{"compound": "orthorhombic FeRhAl₂(014) surface", "space_group": "Pmmn", "method": "r2SCAN", "work function [eV]": 4.63}
{"compound": "trigonal Ca₂ScS₃(101̄2) surface", "space_group": "P3̄m1", "method": "r2SCAN", "work function [eV]": 2.27}
{"compound": "Cr₂GeC MAX phase(101̄2) surface", "method": "r2SCAN", "work function [eV]": 4.35}
{"compound": "ZrWN2", "space_group": "C2/m", "system": "(110) surface", "method": "r2SCAN", "work function [eV]": 2.91}
{"compound": "tetragonal V₄Pd(100) surface", "space_group": "I4/m", "method": "r2SCAN+rVV10", "work function [eV]": 4.02}
{"compound": "L12 Fe₃Ge(211) surface", "method": "r2SCAN", "work function [eV]": 4.46}
{"compound": "cubic V₂FeCo(211) surface", "space_group": "Fm3̄m", "method": "r2SCAN+rVV10", "work function [eV]": 4.21}
{"compound": "monoclinic Th₅FePd₁₄(100) surface", "space_group": "C2/m", "method": "r2SCAN", "work function [eV]": 3.91}